Calculated properties

When a neutral gallium-on-scandium antisite defect in CaScCu2Ga2 (P-3m1) (36-atom supercell) is calculated with r²SCAN, the average displacement of first-nearest-neighbor atoms away from the defect site is -0.042 angstrom and the maximum change in position of a host atom is 0.120 angstrom.

When a neutral Ga vacancy in Hf2Pd2Cu2InGa (P-4m2) (32-atom cell) is calculated with r²SCAN, the average displacement of first-nearest-neighbor atoms away from the defect site is -0.046 angstrom and the maximum change in position of a host atom is 0.059 angstrom.

When a neutral vacant aluminum site (site 5 of 6) in Ir3RhAl6 (P3m1) (30-atom supercell) is calculated with r²SCAN, the average displacement of first-nearest-neighbor atoms away from the defect site is -0.047 angstrom and the maximum change in position of a host atom is 0.055 angstrom.

We ran r²SCAN on a neutral vacant zinc site (site 1 of 7) in ordered Mg0.125Zn0.875S0.625Se0.375 (Cm) (32-atom supercell) and found that its average displacement of first-nearest-neighbor atoms away from the defect site is -0.042 angstrom and its maximum change in position of a host atom is 0.108 angstrom.

We ran r²SCAN on a neutral germanium-on-copper antisite defect in TaCuGe2 (P4/nmm) (32-atom supercell) and found that its average displacement of first-nearest-neighbor atoms away from the defect site is 0.055 angstrom and its maximum change in position of a host atom is 0.154 angstrom.

We ran r²SCAN on a neutral vacant aluminum site (site 2 of 2) in ordered Ga0.25Al0.75As (I-42m) (32-atom supercell) and found that its average displacement of first-nearest-neighbor atoms away from the defect site is -0.046 angstrom and its maximum change in position of a host atom is 0.084 angstrom.

When a neutral vacant potassium site (14-fold site) in K3Cu3P2 (R-3m) (32-atom supercell) is calculated with r²SCAN, the average displacement of first-nearest-neighbor atoms away from the defect site is -0.129 angstrom and the maximum change in position of a host atom is 0.654 angstrom.

We ran r²SCAN on a neutral Se vacancy (site 2 of 2) in HgZn7S6Se2 (P3m1) (48-atom cell) and found that its average displacement of first-nearest-neighbor atoms away from the defect site is -0.324 angstrom and its maximum change in position of a host atom is 0.492 angstrom.

We ran r²SCAN on a neutral vacant zirconium site in LaZrTe3 (C2/m) (30-atom supercell) and found that its average displacement of first-nearest-neighbor atoms away from the defect site is 0.039 angstrom and its maximum change in position of a host atom is 0.135 angstrom.

We ran r²SCAN on a neutral vacant copper site (site 3 of 5) in ordered Cu7In0.5Ga0.5 (P4/mmm) (32-atom supercell) and found that its average displacement of first-nearest-neighbor atoms away from the defect site is -0.018 angstrom and its maximum change in position of a host atom is 0.151 angstrom.

When a neutral vacant aluminum site (site 1 of 6) in ordered Sc0.125Ga0.125Al0.75N (Pm) (32-atom supercell) is calculated with r²SCAN (remark: doubtful: the cell, or its vacuum, may be too small for this result), the average displacement of first-nearest-neighbor atoms away from the defect site is 0.432 angstrom and the maximum change in position of a host atom is 0.807 angstrom.

When a neutral iron-on-cobalt antisite defect in FeCoSb4 (P2/m) (24-atom supercell) is calculated with GGA-PBEsol, the average displacement of first-nearest-neighbor atoms away from the defect site is -0.002 angstrom and the maximum change in position of a host atom is 0.031 angstrom.

When a neutral molybdenum-on-osmium antisite defect in LiMoOsAl (F-43m) (32-atom supercell) is calculated with r²SCAN, the average displacement of first-nearest-neighbor atoms away from the defect site is 0.018 angstrom and the maximum change in position of a host atom is 0.018 angstrom.

We ran r²SCAN on a neutral vacant zinc site in AuCu5Zn2 (Pbam) (32-atom supercell) and found that its average displacement of first-nearest-neighbor atoms away from the defect site is -0.037 angstrom and its maximum change in position of a host atom is 0.108 angstrom.

We ran HSE on a neutral vacant selenium site (site 2 of 4) in PbCd5S2Se4 (Cm) (36-atom supercell) and found that its average displacement of first-nearest-neighbor atoms away from the defect site is -0.210 angstrom and its maximum change in position of a host atom is 0.728 angstrom.

We ran r²SCAN on a neutral Pt vacancy (12-fold site) in Pt5InGe (P4/mmm) (28-atom cell) and found that its average displacement of first-nearest-neighbor atoms away from the defect site is -0.038 angstrom and its maximum change in position of a host atom is 0.103 angstrom.